Simulation summary

compound  symmetry  method  average atomic basin volume of nickel from Bader analysis [Å^3]  average atomic basin volume of palladium from Bader analysis [Å^3]  average atomic basin volume of zinc from Bader analysis [Å^3]
NiPd3Zn  C2/c, #15  r2SCAN  11.2  15.7  10.9